Formula	Symmetry	Theory	DFT-RPBE adsorption energy E<sub>ad</sub> of molecularly adsorbed CO<sub>2</sub> [eV]
SmNi₃Ge₃(116) surface	I4/mmm	RPBE	-0.49